Computed values

Crystal & System & Functional & Remark & Gibbs energy of the product complex relative to the separated reactants (25 °C) [kJ/mol] \\
\hline
Ge–Ge bond rupture on OH⁻ attack in aqueous medium (germanium represented by the cluster Ge(GeH3)(OH)2–GeH3) & with 4 extra explicit water molecules and 1 M etchant, via an associative route & LC-ωPBE-D3(BJ)/SMD//B3LYP-D4 & this method missed its lab check & 5.0 \\
OH⁻-mediated scission of the B–N bond in B(NH2)2–NHB(NH2)2 in water (boron nitride cluster model) & with 3 extra explicit water molecules and 1 M etchant, via an associative route & DLPNO-CCSD(T)/CBS//B3LYP-D4 plus ωB97M-V/SMD solvation & this method missed its lab check & -0.8 \\
silicon–hydrogen bond scission in SiH(OH)2-H on reaction with OH⁻ under aqueous conditions & with 3 extra explicit water molecules and 1 M etchant, via an associative route & ωB97M-V/C-PCM//B3LYP-D4 & this method missed its lab check & -103.7 \\
breaking of the In-O bond in [In(OH)3-OSi(OH)3]⁻ (a model cluster for indium silicate) by HF in aqueous solution & 3 additional explicit water molecules, 1 M etchant, pathway in which the metal first binds the incoming group & r2SCAN-D4/SMD//B3LYP-D4 & this method missed its lab check; includes the metal's uptake of water; the metal may hold too few waters; forms with a further bridge, which can be much lower, were left out & -37.1 \\
B–N bond cleavage in B(NH2)2–NHB(NH2)2 (cluster model of BN) by aqueous F⁻ & with 3 extra explicit water molecules and 1 M etchant, via an associative route & r2SCAN-D4/SMD//B3LYP-D4 & this method missed its lab check & 40.7 \\
the aqueous cleavage of the Zr-O bond of Zr(OSiH3)2(OH)-OSiH3 (a cluster model of a silicate of Zr) by HCl & 3 further explicit waters, etchant at 1 mol/L, its parts already together, a path on which the metal first binds the new group & r2SCAN-D4/SMD//B3LYP-D4 & this method missed its lab check; includes the metal's uptake of water; the metal may hold too few waters; forms with a further bridge, which can be much lower, were left out & -34.5 \\
hydrolysis of the Si–O bond of Si(CH3)2(OH)-OH (a low-k organosilicate cluster model) in aqueous solution & in neat water with 3 additional explicit waters, associative route & LC-ωPBE-D3(BJ)/SMD//B3LYP-D4 & this method missed its lab check & 13.2 \\
cleavage of the Si–Si bond in the Si cluster model SiH2(SiH3)-SiH3 by aqueous F⁻ & with 4 extra explicit water molecules and 1 M etchant, via an associative route & PBE0-D3(BJ)/SMD//B3LYP-D4 & this method missed its lab check & -4.6 \\
aqueous cleavage of the Si-Si bond of SiF-Si at a corner of a ten-atom cage cut from silicon and capped with H, as on a (111) face (a cluster model of silicon) by F⁻ with NH4⁺ & associative mechanism, 3 additional explicit waters, preformed etchant complex at 1 mol/L & ωB97M-V/SMD//B3LYP-D4 & this method missed its lab check & -72.5 \\
aqueous AlF2(H2O)-OAl(OH)2(H2O) + H2O2 reaction (Al–O cleaved, etchant O–O bond preserved, Al2O3 cluster model) & 3 additional explicit water molecules, 1 M etchant, pathway in which the metal first binds the incoming group & r2SCAN-D4/SMD//B3LYP-D4 & this method missed its lab check; includes the metal's uptake of water; the metal may hold too few waters; forms with a further bridge, which can be much lower, were left out & -15.9 \\
cleavage of the Si-N bond in Si(OH)3-NHSiH3 (a Si3N4 model cluster) by aqueous F⁻ & with 6 extra explicit water molecules and 1 M etchant, via an associative route & LC-ωPBE-D3(BJ)/SMD//B3LYP-D4 & this method missed its lab check & -8.6 \\
NH3-assisted hydrolysis of the Si–N bond in the silicon nitride cluster model Si(NH2)F2-N(SiH3)2 in aqueous solution & with 3 extra explicit water molecules and 1 M etchant, via an associative route & ωB97M-V/C-PCM//B3LYP-D4 & this method missed its lab check & -39.0 \\
the aqueous cleavage of the Si-O bond of SiF3-OSiH3 (a cluster model of SiO2) by water (helped by H2PO4⁻) & 3 further explicit waters, etchant at 1 mol/L, associative path & ωB97M-V/C-PCM//B3LYP-D4 & this method missed its lab check & -4.1 \\
the aqueous cleavage of the Ti-O bond of TiF3-OTi(OH)3 (a cluster model of TiO2) by F⁻ & 3 further explicit waters, etchant at 1 mol/L, a path on which the metal first binds the new group & ωB97M-V/SMD//B3LYP-D4 & this method missed its lab check; includes the metal's uptake of water; the metal may hold too few waters; forms with a further bridge, which can be much lower, were left out & -48.8 \\
oxidative attack of H2O2 on the In–P bond of the In(OH)2(H2O)–PH2 cluster model of InP in water & 4 additional explicit water molecules, 1 M etchant, stepwise oxidation & PBE0-D3(BJ)/SMD//B3LYP-D4 & this method missed its lab check; includes the metal's uptake of water; the metal may hold too few waters & -435.6 \\
OH⁻-mediated scission of the Sn–O bond of Sn(OH)3–OIn(OH)2(H2O) in water (cluster model for In/Ga/Zn/Sn oxides like IGZO and ITO) & 3 more waters included explicitly, 1 mol dm⁻³ etchant, proceeds by hydrolysis & LC-ωPBE-D3(BJ)/SMD//B3LYP-D4 & this method missed its lab check; includes the metal's uptake of water; the metal may hold too few waters; forms with a further bridge, which can be much lower, were left out & -92.1 \\
the aqueous cleavage of the Si-Ge bond of SiH2(OH)-GeH3 (a cluster model of SiGe) by HF2⁻ with NH4⁺ & 3 further explicit waters, etchant at 1 mol/L, its parts already together, associative path & ωB97M-V/SMD//B3LYP-D4 & this method missed its lab check & -95.3 \\
aqueous cleavage of the Si-Si bond of Si(NH2)3-SiH3 (a cluster model of silicon-rich nitride) by water & in neat water with 3 additional explicit waters, associative route & ωB97M-V/C-PCM//B3LYP-D4 & this method missed its lab check & -108.4 \\
GeH(OH)2-GeH3 + H2SO5 reaction in water (Ge–Ge bond oxidation, Ge cluster model) & stepwise oxidation by 1 molar preassociated etchant with 3 added explicit waters & PBE0-D3(BJ)/SMD//B3LYP-D4 & this method missed its lab check & -370.6 \\
aqueous TaO(OH)2-OTaO(OH)2 + F⁻ reaction (Ta–O cleavage, Ta2O5 cluster model) & 4 additional explicit water molecules, 1 M etchant, pathway in which the metal first binds the incoming group & r2SCAN-D4/SMD//B3LYP-D4 & this method missed its lab check; includes the metal's uptake of water; the metal may hold too few waters; forms with a further bridge, which can be much lower, were left out & -102.1 \\
the aqueous cleavage of the Al-N bond of Al(NH2)2(NH3)-NHAl(NH2)2(NH3) (a cluster model of AlN) by F⁻ & 3 further explicit waters, etchant at 1 mol/L, a path on which the metal first binds the new group & ωB97M-V/C-PCM//B3LYP-D4 & this method missed its lab check; includes the metal's uptake of water; the metal may hold too few waters; forms with a further bridge, which can be much lower, were left out & -104.6 \\